[DFT (PBEsol)] polar o-HfO₂ with 3.12% of the cations replaced by Mg and 1.56% of the O sites left vacant as compensation, (111) film at +3% biaxial strain, one quasi-random Hf31MgO63 cell, uniform polarization reversal through the tetragonal structure (remark: not checked against measurements; the tetragonal structure is no minimum here, so the path may pass by others): energy barrier for polarization reversal = 31.4 meV per formula unit, energy offset of the reversed-polarization state from the starting state, without dopant migration = 3.3 meV per formula unit, P_s = ΔP/2 along the c axis = 40.8 μC/cm2
[DFT-LDA] polar orthorhombic HfO₂ (space group Pca2₁), (001) film at +2% biaxial strain, uniform polarization reversal with the polar and spacer layers swapping roles (remark: not checked against measurements): energy barrier for polarization reversal = 44.0 meV per formula unit, P_s = ΔP/2 along the c axis = 50.6 μC/cm2